Formula; Space group; Functional; Result
Na3Tl3CaCl8; R-3m; r²SCAN+rVV10; "field gradient Vzz (Na) 0.161 ×10²¹ V/m²; field gradient's asymmetry (Na) 0.35; quadrupole coupling size (Na) 0.404 MHz; highest NQR line (Na) 0.206 MHz; field gradient Vzz (Tl) -7.78 ×10²¹ V/m²; field gradient's asymmetry (Tl) 0.11"
K₂CdZn₂O₄; C2/m; DFT-r2SCAN; "field gradient Vzz (K) 1.22 ×10²¹ V/m²; field gradient's asymmetry (K) 0.60; quadrupole coupling size (K) 1.78 MHz; highest NQR line (K) 0.944 MHz; field gradient Vzz (Cd) 24.4 ×10²¹ V/m²; field gradient's asymmetry (Cd) 0.18"
La₂Ni₄Al₃; Cmce; DFT-r2SCAN; "field gradient Vzz (La) 10.2 ×10²¹ V/m²; field gradient's asymmetry (La) 0.11; quadrupole coupling size (La) 50.8 MHz; highest NQR line (La) 10.9 MHz"
ZnRhF6; R-3; DFT-r2SCAN; "field gradient Vzz (Zn) -0.78 ×10²¹ V/m²; field gradient's asymmetry (Zn) 0.00; quadrupole coupling size (Zn) 2.31 MHz; highest NQR line (Zn) 0.692 MHz; field gradient Vzz (Rh) 23.7 ×10²¹ V/m²; field gradient's asymmetry (Rh) 0.00"
Fe₆RhPd; Cmmm; DFT-r2SCAN; "field gradient Vzz (Rh) 5.57 ×10²¹ V/m²; field gradient's asymmetry (Rh) 0.05; field gradient Vzz (Pd) 1.63 ×10²¹ V/m²; field gradient's asymmetry (Pd) 0.26; quadrupole coupling size (Pd) 26.0 MHz; highest NQR line (Pd) 7.69 MHz"
PdBiSb; P2₁3; DFT-r2SCAN; "field gradient Vzz (Pd) -0.98 ×10²¹ V/m²; field gradient's asymmetry (Pd) 0.00; quadrupole coupling size (Pd) 15.6 MHz; highest NQR line (Pd) 4.67 MHz; field gradient Vzz (Bi) 12.6 ×10²¹ V/m²; field gradient's asymmetry (Bi) 0.00"
ScFeRu₂C; P4/mmm; DFT-r2SCAN; "field gradient Vzz (Ru) -5.68 ×10²¹ V/m²; field gradient's asymmetry (Ru) 0.34; quadrupole coupling size (Ru) 63.2 MHz; highest NQR line (Ru) 18.5 MHz; field gradient Vzz (C) -0.15 ×10²¹ V/m²; field gradient's asymmetry (C) 0.00"
Sr₃Ta₂O₈; C2/c; DFT-r2SCAN; "field gradient Vzz (Ta) 17.7 ×10²¹ V/m²; field gradient's asymmetry (Ta) 0.95; quadrupole coupling size (Ta) 1354 MHz; highest NQR line (Ta) 262 MHz"
Cs3Pb2I4Cl3; Imm2; r²SCAN+rVV10; "field gradient Vzz (Pb) 7.92 ×10²¹ V/m²; field gradient's asymmetry (Pb) 0.12"
RbAuO; I4/mmm; DFT-r2SCAN; "field gradient Vzz (Rb) 5.89 ×10²¹ V/m²; field gradient's asymmetry (Rb) 0.79; quadrupole coupling size (Rb) 19.0 MHz; highest NQR line (Rb) 10.4 MHz; field gradient Vzz (O) -11.7 ×10²¹ V/m²; field gradient's asymmetry (O) 0.28"
HfNb(PO₄)₃; R3c; DFT-r2SCAN; "field gradient Vzz (Hf) 7.68 ×10²¹ V/m²; field gradient's asymmetry (Hf) 0.00; quadrupole coupling size (Hf) 625 MHz; highest NQR line (Hf) 134 MHz; field gradient Vzz (Nb) 0.46 ×10²¹ V/m²; field gradient's asymmetry (Nb) 0.00"
Hf₂AgIn; P4/mmm; DFT-r2SCAN; "field gradient Vzz (Hf) 11.9 ×10²¹ V/m²; field gradient's asymmetry (Hf) 0.00; quadrupole coupling size (Hf) 971 MHz; highest NQR line (Hf) 208 MHz; field gradient Vzz (Ag) -5.53 ×10²¹ V/m²; field gradient's asymmetry (Ag) 0.00"
Ba₂Pb₂YCu₃O₈; P222₁; r²SCAN+U; "field gradient Vzz (Ba) 2.47 ×10²¹ V/m²; field gradient's asymmetry (Ba) 0.65; quadrupole coupling size (Ba) 14.1 MHz; highest NQR line (Ba) 7.51 MHz; field gradient Vzz (Pb) -46.0 ×10²¹ V/m²; field gradient's asymmetry (Pb) 0.76"
YTaB4; P6/mmm; DFT-r2SCAN; "field gradient Vzz (Y) -0.85 ×10²¹ V/m²; field gradient's asymmetry (Y) 0.00; field gradient Vzz (Ta) 3.87 ×10²¹ V/m²; field gradient's asymmetry (Ta) 0.00; quadrupole coupling size (Ta) 297 MHz; highest NQR line (Ta) 63.6 MHz"
CsRb2TaPo4; I-42m; r²SCAN+rVV10; "field gradient Vzz (Cs) -8.62 ×10²¹ V/m²; field gradient's asymmetry (Cs) 0.00; quadrupole coupling size (Cs) 0.715 MHz; highest NQR line (Cs) 0.153 MHz; field gradient Vzz (Rb) -4.93 ×10²¹ V/m²; field gradient's asymmetry (Rb) 0.21"
Ca₃Cd₃CoO₈; R3̄m; r²SCAN+U; "field gradient Vzz (Co) 14.1 ×10²¹ V/m²; field gradient's asymmetry (Co) 0.00; quadrupole coupling size (Co) 143 MHz; highest NQR line (Co) 30.7 MHz"